Computed values

1. silicon (100) surface (2×1) whose dimers each carry one hydrogen atom and one OH group, with all the groups on the same side of the row, N atom (in C6H19N3Sn; bonded to H, 2 C and Sn; donating an H bond to O) of reacted Sn(NMe2)4 (split into C6H19N3Sn (with H from the slab, on Si) and C2H6N (on Si)), surface coverage 0.85 nm⁻²: r2SCAN+rVV10 (remark: other products may be lower) N–H bond length 1.08 angstrom, N–C bond length 1.47 angstrom, N–Sn bond length 2.22 angstrom, H-to-acceptor separation in the H bond donated to oxygen 1.51 angstrom, height above the topmost non-hydrogen atom of the adsorbate-free surface 1.7 angstrom